Calculated properties

Task: estimate the r2SCAN result for Cu2HfIn (Fm-3m).
Answer: density ρ 10.91 g/cm³, signed distance to the hull of all other phases (positive above) -14 meV/atom, cohesive energy 4.35 eV atom⁻¹ and N(E_F) 0.30 per eV per atom

Q: What does r²SCAN+U give for trivanadium pentoxide (Cc)?
A: The energy change from FM to the most stable non-FM ordering is -5.5 meV per magnetic atom.